Calculated properties

Q: What does r²SCAN+rVV10 give for Sr2ZnSbN (P21/m)?
A: The strontium phonon band centre is 119 cm⁻¹, the zinc phonon band centre is 165 cm⁻¹, the antimony phonon band centre is 109 cm⁻¹ and the nitrogen phonon band centre is 367 cm⁻¹.